Simulation summary

| Compound | Symmetry | Case | Method | Remark | Result |
|---|---|---|---|---|---|
| triclinic Co₂FeNiPd | P-1 | P-1-type order, 80% pairs of dissimilar atoms | WC | - | density of electronic states g(E) within roughly 0.4 eV on either side of the Fermi level 1.014 states/eV per atom; degree of spin polarisation around EF -60.46 %; maximum spin magnetic moment on a single atom 2.638 Bohr magnetons |
| L12 PtNi3 | Pm-3m | spins ferromagnetic | GW (G₀W₀@PBEsol) | - | density of electronic states g(E) within roughly 0.4 eV on either side of the Fermi level 1.479 states/eV per atom; degree of spin polarisation around EF -62.56 % |
| tetragonal Fe₃RuTi₄ | I4/mmm | -0.75% equibiaxial strain in (001) | BLYP | - | density of electronic states g(E) within roughly 0.4 eV on either side of the Fermi level 0.510 states/eV per atom |
| cubic NaO₄Ti₂ | Fd-3m | - | vdW-DF2 | - | density of electronic states g(E) within roughly 0.4 eV on either side of the Fermi level 0.421 states/eV per atom; energy relative to the Pnma phase 13.76 meV/atom |
| HfW2 | P63/mmc | - | hybrid DFT (HSE06) | - | density of electronic states g(E) within roughly 0.4 eV on either side of the Fermi level 0.355 states/eV per atom; arithmetic mean of the Voigt and Reuss shear moduli 104.0 GPa; Young's modulus E in the Hill approximation 272.0 GPa; elastic stiffness constant C11 396.0 GPa; elastic stiffness constant C12 159.0 GPa; elastic stiffness constant C13 158.6 GPa |
| tetragonal Hf₂MnPt₉ | P4/mmm | ferromagnetic (001) sheets with alternating magnetization | DFT (r2SCAN) | - | density of electronic states g(E) within roughly 0.4 eV on either side of the Fermi level 0.474 states/eV per atom; maximum spin magnetic moment on a single atom 4.155 Bohr magnetons |
| orthorhombic CoGeV | Pnma | -1.6% equibiaxial strain in (001) | MGGAC | doubtful: the average over energy may be far from the value at the Fermi level itself, and can even change the other way | density of electronic states g(E) within roughly 0.4 eV on either side of the Fermi level 0.725 states/eV per atom |
| TiAg | R-3m | - | DFT (r2SCAN) | - | density of electronic states g(E) within roughly 0.4 eV on either side of the Fermi level 1.176 states/eV per atom |